Computed values

Calculations on a free-standing 0.77 nm thick (100) film of NiSi (Pnma) (12 atomic layers, both faces Si-terminated and cut 0.87 Å above the next Ni layer, with 5.4 O atoms/nm² adsorbed in an ordered layer on the top face, 300 K, current along [010]) with r²SCAN (remark: not checked against measurements) yield a Sharvin conductance per unit width with E_F shifted by -0.2 eV of 6.93 G₀/nm, a Sharvin conductance per unit width with E_F shifted by -0.1 eV of 7.37 G₀/nm, a Sharvin conductance per unit width with E_F shifted by +0.1 eV of 5.96 G₀/nm and a Sharvin conductance per unit width with E_F shifted by +0.2 eV of 5.87 G₀/nm.
Calculations on a free-standing (0001) slab, 0.21 nm thick, of Ru (No. 194) (1 atomic layer, 300 K, current along [1-100]) with PBEsol on rescaled r2SCAN geometries (remark: not checked against measurements) yield a Sharvin conductance per unit width with E_F shifted by -0.2 eV of 10.5 G₀/nm, a Sharvin conductance per unit width with E_F shifted by -0.1 eV of 10.2 G₀/nm, a Sharvin conductance per unit width with E_F shifted by +0.1 eV of 9.87 G₀/nm and a Sharvin conductance per unit width with E_F shifted by +0.2 eV of 9.72 G₀/nm.
With RPBE on rescaled r2SCAN geometries, we obtain for a free-standing (100) slab, 1.02 nm thick, of ScAl3 (No. 221) (5 atomic layers, both faces Al-terminated, 300 K, current along [010]) (remark: not checked against measurements) a Sharvin conductance per unit width with E_F shifted by -0.2 eV of 7.44 G₀/nm, a Sharvin conductance per unit width with E_F shifted by -0.1 eV of 6.51 G₀/nm, a Sharvin conductance per unit width with E_F shifted by +0.1 eV of 8.28 G₀/nm and a Sharvin conductance per unit width with E_F shifted by +0.2 eV of 8.61 G₀/nm.
With r²SCAN, we obtain for a free-standing 0.74 nm thick (111) film of NiAl (Pm-3m) (9 atomic layers, both faces Al-terminated, with 7.1 H atoms/nm² adsorbed in an ordered layer on the top face, 300 K, current along [1-21]) (remark: not checked against measurements) a ballistic-limit G/W of 6.89 G₀/nm, a ballistic Landauer conductance per cross-sectional area G/A of 0.718 ×10¹⁵ S/m², a ballistic G/A as a fraction of the bulk value of 0.686, a conductivity relative to bulk at the same constant relaxation time of 0.575 and a ballistic conductance normalized to the clean-film value in the same crystallographic direction of 0.760.
Calculations on a free-standing (111) slab, 0.66 nm thick, of Rh (No. 225) (3 atomic layers, with 8 H atoms/nm² adsorbed in an ordered layer on the top face, 300 K, current along [10-1]) with r²SCAN (remark: not checked against measurements; magnetic here, unlike the bulk, perhaps spuriously; functionals differ widely on its moments) yield a ballistic-limit G/W of 13.8 G₀/nm, a ballistic Landauer conductance per cross-sectional area G/A of 1.62 ×10¹⁵ S/m², a ballistic G/A as a fraction of the bulk value of 0.700, a conductivity relative to bulk at the same constant relaxation time of 0.500, a relative contribution of the majority spin channel to the total ballistic conductance of 44 % and a ballistic conductance normalized to the clean-film value in the same crystallographic direction of 0.779.
Calculations on a free-standing 0.55 nm thick (0001) film of Pd2Si (P-62m) (3 atomic layers, both faces Pd/Si-terminated and cut 1.75 Å above the next Pd/Si layer, 300 K, current along [11-20]) with r²SCAN (remark: not checked against measurements) yield a ballistic-limit G/W of 5.30 G₀/nm, a ballistic Landauer conductance per cross-sectional area G/A of 0.753 ×10¹⁵ S/m², a ballistic G/A as a fraction of the bulk value of 2.11 and a conductivity relative to bulk at the same constant relaxation time of 1.28.
Calculations on a free-standing (100) slab, 0.63 nm thick, of Mo (No. 229) (4 atomic layers, with 10.1 N atoms/nm² adsorbed in an ordered layer on the top face, 300 K, current along [011]) with r²SCAN (remark: not checked against measurements; magnetic here, unlike the bulk, perhaps spuriously; functionals differ widely on its moments) yield a Sharvin conductance per unit width with E_F shifted by -0.2 eV of 7.83 G₀/nm, a Sharvin conductance per unit width with E_F shifted by -0.1 eV of 7.88 G₀/nm, a Sharvin conductance per unit width with E_F shifted by +0.1 eV of 8.81 G₀/nm and a Sharvin conductance per unit width with E_F shifted by +0.2 eV of 9.28 G₀/nm.
With RPBE on rescaled r2SCAN geometries, we obtain for a free-standing 0.84 nm thick (10-10) film of MoP (P-6m2) (6 atomic layers, unlike faces with the top one P-terminated, with 9.7 F atoms/nm² adsorbed in an ordered layer on the top face, 300 K, current along [0001]) (remark: not checked against measurements) a Sharvin conductance per unit width with E_F shifted by -0.2 eV of 7.31 G₀/nm, a Sharvin conductance per unit width with E_F shifted by -0.1 eV of 8.02 G₀/nm, a Sharvin conductance per unit width with E_F shifted by +0.1 eV of 7.31 G₀/nm and a Sharvin conductance per unit width with E_F shifted by +0.2 eV of 5.82 G₀/nm.
With r²SCAN, we obtain for a free-standing 1.82 nm thick (110) film of WSi2 (I4/mmm) (8 atomic layers, 300 K, current along [1-10]) (remark: not checked against measurements) a ballistic-limit G/W of 7.68 G₀/nm, a ballistic Landauer conductance per cross-sectional area G/A of 0.327 ×10¹⁵ S/m², a ballistic G/A as a fraction of the bulk value of 2.50 and a conductivity relative to bulk at the same constant relaxation time of 1.16.
Calculations on a free-standing (111) slab, 0.4 nm thick, of Co (No. 225) (2 atomic layers, 300 K, current along [10-1]) with GGA-PBEsol (remark: not checked against measurements) yield a Sharvin conductance per unit width with E_F shifted by -0.2 eV of 7.43 G₀/nm, a Sharvin conductance per unit width with E_F shifted by -0.1 eV of 7.11 G₀/nm, a Sharvin conductance per unit width with E_F shifted by +0.1 eV of 6.52 G₀/nm and a Sharvin conductance per unit width with E_F shifted by +0.2 eV of 6.27 G₀/nm.
With RPBE on rescaled r2SCAN geometries, we obtain for a free-standing (110) slab, 0.51 nm thick, of Cu (No. 225) (4 atomic layers, 300 K, current along [1-10]) (remark: not checked against measurements) a ballistic-limit G/W of 8.59 G₀/nm, a ballistic Landauer conductance per cross-sectional area G/A of 1.28 ×10¹⁵ S/m², a ballistic G/A as a fraction of the bulk value of 1.15 and a conductivity relative to bulk at the same constant relaxation time of 1.13.
With r2SCAN on rescaled PBEsol geometries, we obtain for a free-standing (100) slab, 1.27 nm thick, of AlCo (No. 221) (9 atomic layers, both faces Al-terminated, 300 K, current along [010]) (remark: not checked against measurements) a Sharvin conductance per unit width with E_F shifted by -0.2 eV of 10.4 G₀/nm, a Sharvin conductance per unit width with E_F shifted by -0.1 eV of 10.3 G₀/nm, a Sharvin conductance per unit width with E_F shifted by +0.1 eV of 9.70 G₀/nm and a Sharvin conductance per unit width with E_F shifted by +0.2 eV of 10.7 G₀/nm.
With PBEsol + non-self-consistent spin-orbit coupling on rescaled r2SCAN geometries, we obtain for a free-standing (110) slab, 0.67 nm thick, of W (No. 229) (3 atomic layers, 300 K, current along [001]) (remark: not checked against measurements) a ballistic-limit G/W of 11.3 G₀/nm, a ballistic Landauer conductance per cross-sectional area G/A of 1.31 ×10¹⁵ S/m², a ballistic G/A as a fraction of the bulk value of 1.47 and a conductivity relative to bulk at the same constant relaxation time of 1.06.
With r²SCAN, we obtain for a free-standing (110) slab, 2.95 nm thick, of AlRu (No. 221) (14 atomic layers, with 7.9 H atoms/nm² adsorbed in an ordered layer on the top face, 300 K, current along [1-10]) (remark: not checked against measurements; a slightly lower magnetic state may exist) a ballistic-limit G/W of 32.7 G₀/nm, a ballistic Landauer conductance per cross-sectional area G/A of 0.859 ×10¹⁵ S/m², a ballistic G/A as a fraction of the bulk value of 0.631 and a conductivity relative to bulk at the same constant relaxation time of 0.534.
With PBEsol on rescaled r2SCAN geometries, we obtain for a free-standing (110) slab, 0.42 nm thick, of AlRh (No. 221) (2 atomic layers, 300 K, current along [001]) (remark: not checked against measurements) a ballistic-limit G/W of 4.75 G₀/nm, a ballistic Landauer conductance per cross-sectional area G/A of 0.875 ×10¹⁵ S/m², a ballistic G/A as a fraction of the bulk value of 1.81 and a conductivity relative to bulk at the same constant relaxation time of 1.20.
Calculations on a free-standing 0.69 nm thick (111) film of Al (Fm-3m) (3 atomic layers, with 7.3 F atoms/nm² adsorbed in an ordered layer on the top face, 300 K, current along [10-1]) with RPBE on rescaled r2SCAN geometries (remark: not checked against measurements; partly reconstructed from the ideal cut) yield a Sharvin conductance per unit width with E_F shifted by -0.2 eV of 12.9 G₀/nm, a Sharvin conductance per unit width with E_F shifted by -0.1 eV of 13.4 G₀/nm, a Sharvin conductance per unit width with E_F shifted by +0.1 eV of 13.8 G₀/nm and a Sharvin conductance per unit width with E_F shifted by +0.2 eV of 14.1 G₀/nm.
With r²SCAN, we obtain for a free-standing 1.13 nm thick (110) film of CoSi2 (Fm-3m) (6 atomic layers, 300 K, current along [001]) (remark: not checked against measurements) a Sharvin conductance per unit width with E_F shifted by -0.2 eV of 6.11 G₀/nm, a Sharvin conductance per unit width with E_F shifted by -0.1 eV of 4.88 G₀/nm, a Sharvin conductance per unit width with E_F shifted by +0.1 eV of 7.10 G₀/nm and a Sharvin conductance per unit width with E_F shifted by +0.2 eV of 7.96 G₀/nm.
With RPBE on rescaled r2SCAN geometries, we obtain for a free-standing (100) slab, 1.1 nm thick, of Al2Cu (No. 140) (11 atomic layers, both faces Al-terminated and cut 1.09 Å above the next Al layer, 300 K, current along [010]) (remark: not checked against measurements) a Sharvin conductance per unit width with E_F shifted by -0.2 eV of 12.2 G₀/nm, a Sharvin conductance per unit width with E_F shifted by -0.1 eV of 12.4 G₀/nm, a Sharvin conductance per unit width with E_F shifted by +0.1 eV of 12.8 G₀/nm and a Sharvin conductance per unit width with E_F shifted by +0.2 eV of 13.2 G₀/nm.
With PBEsol + non-self-consistent spin-orbit coupling on rescaled r2SCAN geometries, we obtain for a free-standing (101) slab, 1.78 nm thick, of MoSi2 (No. 139) (18 atomic layers, both faces Si-terminated and cut 0.99 Å above the next Mo layer, 300 K, current along [1-1-1]) (remark: not checked against measurements) a Sharvin conductance per unit width with E_F shifted by -0.2 eV of 7.68 G₀/nm, a Sharvin conductance per unit width with E_F shifted by -0.1 eV of 7.17 G₀/nm, a Sharvin conductance per unit width with E_F shifted by +0.1 eV of 6.60 G₀/nm and a Sharvin conductance per unit width with E_F shifted by +0.2 eV of 5.51 G₀/nm.
With RPBE on rescaled r2SCAN geometries, we obtain for a free-standing (001) slab, 0.64 nm thick, of TiSi2 (No. 70) (with a the shortest axis and c the longest, 3 atomic layers, with 5.1 F atoms/nm² adsorbed in an ordered layer on the top face, 300 K, current along [100]) (remark: not checked against measurements; functionals differ widely on its moments) a ballistic-limit G/W of 3.67 G₀/nm, a ballistic Landauer conductance per cross-sectional area G/A of 0.440 ×10¹⁵ S/m², a ballistic G/A as a fraction of the bulk value of 0.666, a conductivity relative to bulk at the same constant relaxation time of 0.335 and a ballistic conductance normalized to the clean-film value in the same crystallographic direction of 0.709.
Calculations on a free-standing (110) slab, 0.21 nm thick, of RuSi (No. 221) (1 atomic layer, 300 K, current along [1-10]) with r²SCAN (remark: not checked against measurements; magnetic here, unlike the bulk, perhaps spuriously) yield a ballistic-limit G/W of 4.25 G₀/nm, a ballistic Landauer conductance per cross-sectional area G/A of 1.60 ×10¹⁵ S/m², a ballistic G/A as a fraction of the bulk value of 3.71, a conductivity relative to bulk at the same constant relaxation time of 3.69 and a relative contribution of the majority spin channel to the total ballistic conductance of 52 %.
With r²SCAN, we obtain for a free-standing (100) slab, 1.16 nm thick, of Nb (No. 229) (7 atomic layers, 300 K, current along [011]) (remark: not checked against measurements) a ballistic-limit G/W of 16.7 G₀/nm, a ballistic Landauer conductance per cross-sectional area G/A of 1.11 ×10¹⁵ S/m², a ballistic G/A as a fraction of the bulk value of 0.601 and a conductivity relative to bulk at the same constant relaxation time of 0.480.
With r²SCAN, we obtain for a free-standing (100) slab, 1.21 nm thick, of NbAs (No. 109) (7 atomic layers, 300 K, current along [001]) (remark: not checked against measurements; magnetic here, unlike the bulk, perhaps spuriously; functionals differ widely on its moments; very sensitive to the Fermi level) a ballistic-limit G/W of 1.47 G₀/nm, a ballistic Landauer conductance per cross-sectional area G/A of 0.0936 ×10¹⁵ S/m², a ballistic G/A as a fraction of the bulk value of 4.51, a conductivity relative to bulk at the same constant relaxation time of 2.60 and a relative contribution of the majority spin channel to the total ballistic conductance of 59 %.
Calculations on a free-standing (001) slab, 0.62 nm thick, of Ru2Si (No. 62) (10 atomic layers, both faces Si-terminated and cut 0.24 Å above the next Ru layer, 300 K, current along [100]) with RPBE on rescaled r2SCAN geometries (remark: not checked against measurements) yield a Sharvin conductance per unit width with E_F shifted by -0.2 eV of 5.10 G₀/nm, a Sharvin conductance per unit width with E_F shifted by -0.1 eV of 4.37 G₀/nm, a Sharvin conductance per unit width with E_F shifted by +0.1 eV of 6.01 G₀/nm and a Sharvin conductance per unit width with E_F shifted by +0.2 eV of 5.94 G₀/nm.